Q: What does r2SCAN+rVV10 give for a free-standing (100) slab of monoclinic (P21/c) ZrO₂ with 6 cation layers (each surface carrying 2 added HF per 28 Å²) (remark: the same calculation in HSE06 missed its lab check; sensitive to the arrangement of H; the k-mesh can miss a band edge)?
A: The IP (bulk VBM, average of both sides) is 7.93 eV.

Task: estimate the one-shot HSE06 on r2SCAN+rVV10 orbitals and geometries result for a free-standing (010) slab of monoclinic (P21/c) HfO₂ with 6 cation layers (εxx = εyy = -3%, clean slab) (remark: not checked against measurements; the k-mesh can miss a band edge).
Answer: energy from the valence band maximum to the vacuum level (average of both surfaces) 9.28 eV, electron affinity χ (two-surface average) 3.70 eV and calculated bandgap (counting any surface states) 5.6 eV

Task: estimate the r2SCAN+rVV10 result for a freestanding (010)-oriented antipolar Pbca Hf₀.₅Zr₀.₅O₂ thin film with a thickness of 8 cation layers (indexing cell: 10.0 × 5.2 × 5.1 Å, cation order: alternating Hf/Zr planes, adsorbates: none) (remark: not checked against measurements; the k-mesh can miss a band edge).
Answer: ionization energy (IE) on the side with the higher vacuum energy 8.31 eV, lower of the two faces' vacuum levels minus the valence band edge energy 7.34 eV, higher-vacuum-level-side electron affinity 4.87 eV, electron affinity Eea of the termination with the lower vacuum energy 3.89 eV and calculated bandgap (counting any surface states) 3.4 eV

Task: estimate the r2SCAN+rVV10 result for the 10-cation-layer free-standing (112̄0) slab of hexagonal wurtzite GaN (P63mc) (each surface carrying 3 added HF per 29 Å²) (remark: the same calculation in HSE06 missed its lab check; some molecules are loosely bound and turn easily; sensitive to the arrangement of H; the k-mesh can miss a band edge).
Answer: ionization energy (IE) from the bulk VBM to the higher of the two faces' vacuum levels 7.76 eV and IP (bulk VBM, lower-vacuum-level side) 6.50 eV

Task: estimate the HSE06 on r2SCAN+rVV10 geometries result for an isolated slab of 6 cation layers cleaved from bulk brookite TiO₂ parallel to (100) (planes indexed using lattice constants 9.2, 5.4, 5.1 Å, after adsorption of 3 HF on each face of the 28 Å² cell) (remark: this method missed its lab check; some molecules are loosely bound and turn easily; sensitive to the arrangement of H; the k-mesh can miss a band edge).
Answer: IP (bulk VBM, average of both sides) 8.84 eV

Task: estimate the one-shot HSE06 on r2SCAN+rVV10 orbitals and geometries result for a free-standing rutile (P42/mnm) SnO₂(001) slab with 7 cation layers (adsorbate-free) (remark: not checked against measurements; the k-mesh can miss a band edge).
Answer: energy from the valence band maximum to the vacuum level (average of both surfaces) 7.55 eV

Q: What does one-shot HSE06 on r2SCAN+rVV10 orbitals and geometries give for an isolated slab with 6 metal-atom layers built from bulk ferroelectric Pca21 Hf₀.₅Zr₀.₅O₂ in the (100) orientation (polar axis c, Hf and Zr in alternate planes, 1×2 cell, bare, doped with 1 Sr for Hf and 1 O vacancy per 51 Å² cell, dopants in the second cation layer at the face with the lower vacuum level before doping) (remark: not checked against measurements; includes a lasting rearrangement of the host; the k-mesh can miss a band edge)?
A: The ionisation energy (face with the higher vacuum level before doping) is 8.36 eV, the ionisation energy (face with the lower vacuum level before doping) is 7.84 eV, the electron affinity (face with the higher vacuum level before doping) is 3.13 eV, the electron affinity (face with the lower vacuum level before doping) is 2.61 eV and the calculated bandgap (counting any surface states) is 5.2 eV.

Q: What does r2SCAN+rVV10 give for a free-standing (100) film of 3 cation layers cut from body-centred tetragonal (P42/mnm) ZnO (orientation given in the axes of a 5.5 × 5.5 × 3.3 Å cell, both faces clean) (remark: the same calculation in HSE06 missed its lab check; the k-mesh can miss a band edge)?
A: The IP (bulk VBM, average of both sides) is 5.99 eV.